Hf-Pd-Cu compound Hf2PdCu (P4/mmm) / rMS-RPBEl / volume per atom 17.3 Å3/atom
Pb2SnSSe2 (Imm2) / PBEsol / bulk modulus B 56 GPa
Na2AlGaSe4 (I-42m) / TM (remark: doubtful) / hole conductivity effective mass (directional harmonic mean) 0.636 m0
Ta-Nb-W-V compound TaNb2W2V (Cmmm) / GAM / volume per atom 16.6 Å3/atom